Crystal, Space group, System, Theory, Remark, Result, lab value
Ti2NbZn3, "P4/mmm, No. 123", "vanadium incorporated on the Ti sublattice, 1 of 8 replaced", r²SCAN, -, lattice parameter along the a axis 2.815 Å; lattice constant c 11.68 Å; average distance from the impurity site to the 12 nearest atoms 2.768 Å; relative change in volume per atom 0.143 %, -
Ca5SbP2, Fmmm, "Se substituting for P, 1 in 8", r²SCAN, -, lattice parameter along the a axis 11.25 Å; b-axis lattice constant 11.24 Å; lattice constant c 13.74 Å; average distance from the impurity site to the 8 nearest atoms 3.063 Å; relative change in volume per atom 0.358 %, -
CaAl2Te4, "I422, No. 97", "Sb incorporated on the Te sublattice, 1 of 16 replaced", r²SCAN, -, lattice parameter along the a axis 8.180 Å; lattice constant c 6.709 Å; average distance from the impurity site to the 2 nearest atoms 2.674 Å; relative change in volume per atom -0.197 %, -
Ag6GaAl, "P4/mmm, No. 123", "Mg incorporated on the Ag sublattice (next to 8 Ag and 4 Ga), 1 of 24 replaced", r²SCAN, -, lattice parameter along the a axis 4.084 Å; lattice constant c 8.065 Å; average distance from the impurity site to the 12 nearest atoms 2.893 Å; relative change in volume per atom 0.190 %, -
Au5Zn4Al, "P4/mmm, No. 123", -, r²SCAN, -, lattice parameter along the a axis 3.175 Å; lattice constant c 15.57 Å; density ρ 13.48 g/cm^3; average nearest-neighbor distance 2.720 Å; shortest interatomic distance 2.718 Å, -
Ca2AgIn8, "P4/mmm, No. 123", "Zn incorporated on the In sublattice (site 2 of 3), 1 of 32 replaced", r²SCAN, -, lattice parameter along the a axis 4.796 Å; lattice constant c 11.99 Å; average distance from the impurity site to the 12 nearest atoms 3.237 Å; relative change in volume per atom -0.974 %, -
Hf6RhSn2, "P-62m, No. 189", -, r²SCAN, -, lattice parameter along the a axis 7.969 Å; lattice constant c 3.448 Å, -
TaSe2, "Cm, No. 8", -, r²SCAN+D3(BJ), -, lattice parameter along the a axis 6.008 Å; b-axis lattice constant 3.471 Å; lattice constant c 12.77 Å; density ρ 8.560 g/cm^3; average nearest-neighbor distance 2.590 Å; average bond length from Se to its 3 closest atoms 2.592 Å, TaSe2 (α): density 8.6 g/cm³
Bi2Ge2O7, C2/m, "S substituting for O (site 2 of 3), 1 in 21", r²SCAN, -, lattice parameter along the a axis 7.272 Å; b-axis lattice constant 9.069 Å; lattice constant c 5.023 Å; mean dopant–nearest-neighbour distance 2.148 Å; relative change in volume per atom 1.192 %, -
Y6RhIn2, "P-62m, No. 189", -, r²SCAN, -, lattice parameter along the a axis 8.644 Å; lattice constant c 3.892 Å, -
Cu2Ti3O8, "C2/m, No. 12", "Sb incorporated on the Ti sublattice (site 1 of 2), 1 of 6 replaced", r²SCAN, not the ground state, lattice parameter along the a axis 9.764 Å; b-axis lattice constant 5.848 Å; lattice constant c 5.169 Å; average distance from the impurity site to the 6 nearest atoms 1.988 Å; relative change in volume per atom 3.023 %, -
Pd2OCl2, "I41/amd, No. 141", "N incorporated on the O sublattice, 12.5% N-doped", r²SCAN, -, lattice parameter along the a axis 6.389 Å; lattice constant c 9.794 Å; average distance from the impurity site to the 4 nearest atoms 1.928 Å; relative change in volume per atom -0.189 %, -
CdAs2, "I4122, No. 98", "Sr incorporated on the Cd sublattice, 1 of 16 replaced", HSE06, -, lattice parameter along the a axis 8.106 Å; lattice constant c 4.744 Å; average distance from the impurity site to the 4 nearest atoms 2.987 Å; relative change in volume per atom 1.869 %, -
rock-salt InTe, -, "Pt incorporated on the In sublattice, 1 of 16 replaced", r²SCAN, -, lattice parameter along the a axis 6.184 Å; average distance from the impurity site to the 6 nearest atoms 2.850 Å; relative change in volume per atom -2.083 %, -
CaB2SnO6, R-3, -, r²SCAN, -, lattice parameter along the a axis 4.868 Å; lattice constant c 16.11 Å; density ρ 4.167 g/cm^3; average nearest-neighbor distance 1.544 Å; average bond length from B to its 3 closest atoms 1.376 Å, "a = 4.85 Å (nordenskioldine), density 4.2 g/cm³ (nordenskiöldine, dolomite type, natural mineral)"
Sr2Hf3S8, C2/m, "Br substituting for S (site 1 of 3), 1 in 16", r²SCAN, -, lattice parameter along the a axis 14.29 Å; b-axis lattice constant 7.626 Å; lattice constant c 6.499 Å; average distance from the impurity site to the 4 nearest atoms 2.953 Å; relative change in volume per atom 0.954 %, -